Calculations on Yb on GaP(001) with r²SCAN with HSE06 band edges (remark: this method failed a lab check: a barrier's change between two contacts on one III–V crystal; this method failed a lab check: a barrier's change between two nitrides or other such compounds on Si or Ge) yield a Schottky barrier to the conduction band of 0.65 eV and a Schottky barrier to the valence band of 1.59 eV. Calculations on a Ti5Te4(100) (I4/m) contact on ZrO2(110) (Fm-3m) with r²SCAN+rVV10 with HSE06 band edges (remark: this method failed a lab check: a barrier's change between two metals on one substrate) yield a Schottky barrier to the conduction band of 0.23 eV and a Schottky barrier to the valence band of 4.76 eV. With r²SCAN+rVV10 with HSE06 band edges, we obtain for the Rh(111)–KBr(001) (rock salt structure) interface a Schottky barrier to the conduction band of 2.24 eV. Calculations on monolayer phosphorene on Mg(0001) with r²SCAN+rVV10 with HSE06 band edges (remark: this method failed a lab check: a barrier's change between two contacts, against spectra) yield a Schottky barrier to the conduction band of 0.316 eV and a Schottky barrier to the valence band of 1.202 eV. With r²SCAN+rVV10 with HSE06 band edges, we obtain for a RuAl(110) (Pm-3m) contact on LaYO3(100) (Pnma) (remark: this method failed a lab check: a barrier's change between two metals on one substrate) a Schottky barrier to the conduction band of 2.49 eV and a Schottky barrier to the valence band of 3.87 eV. With r²SCAN with HSE06 band edges, we obtain for ScCo on InAs(001) (remark: this method failed its lab check) a Schottky barrier to the conduction band of -0.69 eV and a Schottky barrier to the valence band of 0.94 eV. Calculations on Fdd2 Y3Ge5(001) on Pm-3m BaZrO3(100) with r²SCAN+rVV10 with HSE06 band edges (remark: this method failed a lab check: a barrier's change between two metals on one substrate) yield a Schottky barrier to the conduction band of 1.31 eV and a Schottky barrier to the valence band of 3.37 eV. Calculations on P63/mmc AuSn(0001) on P4/nmm CaHCl(001) with r²SCAN+rVV10 with HSE06 band edges (remark: this method failed a lab check: a barrier's change between two metals on one substrate) yield a Schottky barrier to the conduction band of 2.13 eV and a Schottky barrier to the valence band of 2.79 eV.